| Crystal | Symmetry | Case | Functional | Remark | Q_Bader(K), q = +1 [e] | Q_Bader(K), q = 0 [e] |
|---|---|---|---|---|---|---|
| FeSi-type ruthenium monosilicide | P2₁3 | interstitial K atom | r2SCAN | the guest may have taken a host atom's site | 0.45 | 0.45 |